Simulation summary

crystal; symmetry; functional; remark; net magnetic moment μ [Bohr magnetons per atom]
LiAgFeF6; Pc; r2SCAN; -; 0.44
monoclinic F7 K1 Mg1 Ni1; C2/m, monoclinic; r2SCAN; -; 0.00
orthorhombic Cr1 Lu2 O6; Ccce, orthorhombic; r2SCAN; -; 0.00
orthorhombic Dy2 I1 O4 Y1; Cmcm, orthorhombic; PBE; 4f moments left out; 0.00
Li8LaAl4; I4/mmm; PBE; -; 0.00
tetragonal Ba2 Br5 In1; I4/mcm, tetragonal; r²SCAN+rVV10; -; 0.00
monoclinic Mn5 O8; C2/m, monoclinic; r²SCAN+U; -; 0.69
orthorhombic F2 O2 Pb1 Rb2; Pbam, orthorhombic; r2SCAN; -; 0.00